First-principles data

Task: estimate the DFT (r2SCAN) result for LiAu3Sn4 (P63mc).
Answer: average Li Bader charge 0.88 e, average Au Bader charge -1.03 e and average Sn Bader charge 0.55 e

Q: What does r2SCAN+U shifted to the HSE06 gap give for LuCrO4 (I4122)?
A: The static refractive index n(0) is 2.24, the electronic dielectric constant is 5.01, the 589 nm refractive index is 2.82, the long-wavelength birefringence is 0.157, the Δn(589 nm) is 0.001 and the photon energy hν at the 1 per micron onset of direct absorption is 2.27 eV.

Task: estimate the DFT (r2SCAN) result for Zr4AuC2P (P-6m2).
Answer: Drude plasma frequency 2.91 eV, Fermi-surface rms average of vF 3.69 ×10⁵ m/s, product of electrical resistivity ρ and carrier mean free path λ 23.7 ×10⁻¹⁶ Ω m², plasma frequency along the direction where it is lowest 1.71 eV, max. plasma freq. 3.36 eV and electrical resistivity times electron mean free path (ρ·λ) for transport along the best axis 17.1 ×10⁻¹⁶ Ω m²

Task: estimate the DFT (r2SCAN) result for GaZr₃C (Cmcm, no. 63) (remark: metallic, and in good metals electrons carry most of the heat).
Answer: electronic thermal conductivity from the Wiedemann–Franz law at 300 K 18 W m⁻¹ K⁻¹, bulk modulus divided by modulus of rigidity 1.49, longitudinal wave speed cL 6.33 km s⁻¹, transverse elastic wave velocity vt 3.76 km s⁻¹, Debye sound velocity vD 4.17 km s⁻¹, Debye temperature 475 K and minimum lattice thermal conductivity 1.1 W m⁻¹ K⁻¹

Q: What does DFT (r2SCAN) give for RuGd₂Li (Fm3̄m, no. 225)?
A: The CIELAB lightness is 75, the a* value is -2, the b* value is 5 and the CIELAB chroma C* is 5.

Q: What does DFT (r2SCAN) give for Zn₂Ag₃Mg₂ (C2/m, no. 12)?
A: The interband contribution to ε2 at 0.5 eV is 75, the interband contribution to ε2 at 0.75 eV is 54, the interband contribution to ε2 at 1 eV is 26, the interband contribution to ε2 at 1.25 eV is 14, the interband contribution to ε2 at 1.5 eV is 13 and the interband contribution to ε2 at 2 eV is 19.

Q: What does DFT (r2SCAN) give for Ni₃Ge₂ (Pmma, no. 51)?
A: The density of states at the Fermi energy is 0.52 per eV per atom.

Task: estimate the DFT (r2SCAN) result for GaYSi (P3m1, no. 156).
Answer: heat of formation -0.70 eV/atom

Q: What does r2SCAN+rVV10 give for ordered CsSrSb₀.₅P₀.₅ (P4mm, no. 99)?
A: The DOS effective mass md* of the conduction band is 0.28 m₀, the Nc at 300 K is 3.7e+18 cm⁻³, the energy separation between the two lowest conduction bands is 0.05 eV, the hole effective mass mh* is 1.6 m₀, the density-of-states mass md* for holes is 2.6 m₀ and the effective density of states in the valence band at 300 K is 1.1e+20 cm⁻³.

Task: estimate the r2SCAN+rVV10 result for U₂HgCs₂Te₆ (C2/m, no. 12).
Answer: magnitude of the U spin magnetic moment with spin-orbit coupling 2.07 Bohr magnetons and net spin magnetisation including spin-orbit coupling 3.83 μB per formula unit

Task: estimate the DFT (r2SCAN) result for FeNb₄Ta₅ (P4/mmm, no. 123).
Answer: shear modulus μ 50.1 GPa, E 138 GPa, Poisson coefficient 0.38, volumetric mass density 12.8 g/cc, bulk modulus B 187 GPa and AU 0.04

Task: estimate the r2SCAN+U shifted to the HSE06 gap result for pyroxene NiCaGe₂O₆.
Answer: photon energy hν at the 1 per micron onset of direct absorption 4.95 eV, calculated absorption onset relative to the band gap 0.59 eV, photon energy hν at the 10 per micron onset of direct absorption 5.56 eV, 589 nm absorption coefficient due to k-conserving transitions 0.00 per μm and ideal solar cell efficiency for a 0.5 μm thick absorber with direct absorption only 0.0 %